DFT results

We ran r2SCAN on Ba₃NiPd₅ (No. 164) and found that its formation energy is -0.51 eV per atom. When FeIr (No. 194) is calculated with r2SCAN, the density is 15.48 g/cm³, the energy above competing phases is 85 meV/atom, the cohesive energy is 6.01 eV/atom and the states at Fermi level is 0.70 per eV per atom. We ran r2SCAN+U on Cr₂Si₅O₁₂ (No. 2) and found that its theoretical band gap is 2.87 eV. We ran r2SCAN on SrZn₂AsP (No. 62) and found that its volume is 20.9 Å³ per atom. We ran r2SCAN on Ca3MnC (Pmmm) and found that its theoretical band gap is 0.00 eV. We ran r2SCAN+rVV10 on Cu5AgP2 (P4/nmm) and found that its volume is 13.5 Å³ per atom. When Mn₄Ir₃Al (No. 119) is calculated with r2SCAN, the formation energy is -0.47 eV per atom. When Ba₂RuTaO₆ (No. 225) is calculated with r2SCAN, the net magnetic moment is 0.10 μB per atom. We ran r2SCAN on Y3HfPt4PbBi3 (P-4m2) and found that its shear modulus is 48 GPa and its Young's modulus is 126 GPa. We ran r2SCAN+U on BaNi₂SiO₆ (No. 1) and found that its density is 5.07 g/cm³ and its energy above competing phases is 78 meV/atom. When Zn₃Sc₂N₄ (No. 123) is calculated with r2SCAN, the volume is 13.7 Å³ per atom. When CuCd₂O₃ (No. 14) is calculated with r2SCAN+U, the volume is 11.9 Å³ per atom.